r2SCAN meta-GGA gives monoclinic Cs₂NiRhS₄ (#13) (superlattice with 2/2 periodicity) a mean distance from Rh to its 6 nearest neighbours of 2.421 Å and a mean distance from Ni to its 6 nearest neighbours of 2.420 Å.